Computed values

Formula  Symmetry  Case  Method  Result
C2N2Te2  #19  at 2 GPa  HSE06+D3  first-shell C bond distance (max.) 1.160 Å; relative change in volume ΔV/V_0 -13.73 %
CI3F  Pnma  at 3 GPa  r2SCAN+D3(BJ)  first-shell C bond distance (max.) 1.356 Å; relative change in volume ΔV/V_0 -16.23 %
CO2  Pbcn  at 4.5 GPa  HSE06+D3  first-shell C bond distance (max.) 1.160 Å; relative change in volume ΔV/V_0 -24.01 %
C2H7N3O2  #2  (010) biaxial strain, ε = -1.2%  HSE06+D3  first-shell C bond distance (max.) 1.095 Å; strain along the (010) plane normal 1.161 %
C18H12P4  P-1  -  HSE06+D3  first-shell C bond distance (max.) 1.445 Å
C8H7BrO2  #2  -  r2SCAN+D3(BJ)  first-shell C bond distance (max.) 1.466 Å
C6H4BrNO3  #14  at 2 GPa  HSE06+D3  first-shell C bond distance (max.) 1.402 Å; relative change in volume ΔV/V_0 -12.43 %
C5H6N2O5  #2  (001) biaxial strain, ε = -2.4%  r2SCAN+D3(BJ)  first-shell C bond distance (max.) 1.493 Å; strain along the (001) plane normal 2.122 %
Sn4CSi3  #38  (001) biaxial strain, ε = +1%  r²SCAN  first-shell C bond distance (max.) 2.398 Å; strain along the (001) plane normal -0.901 %
C5H5FIN  #11  at 3 GPa  HSE06+D3  first-shell C bond distance (max.) 1.365 Å; relative change in volume ΔV/V_0 -18.65 %
Zr5NbC5  #12  +1.5% axial strain in the [001] direction  r²SCAN  first-shell C bond distance (max.) 2.386 Å; average Poisson strain -0.311 %
C2H6Zn  #14  at 3 GPa  HSE06+D3  first-shell C bond distance (max.) 1.092 Å; relative change in volume ΔV/V_0 -19.16 %
C8O4Te2  #58  (001) biaxial strain, ε = +2%  HSE06+D3  first-shell C bond distance (max.) 1.490 Å
Sn5C4O  #71  (001) biaxial strain, ε = -3%  r²SCAN  first-shell C bond distance (max.) 2.537 Å; strain along the (001) plane normal 2.223 %
Nb8Sn3AuC4  #44  at 6 GPa  r²SCAN  first-shell C bond distance (max.) 2.193 Å; relative change in volume ΔV/V_0 -3.116 %
C12H16CdN2O8  #12  at 4.5 GPa  r2SCAN+D3(BJ)  first-shell C bond distance (max.) 1.481 Å; relative change in volume ΔV/V_0 -14.16 %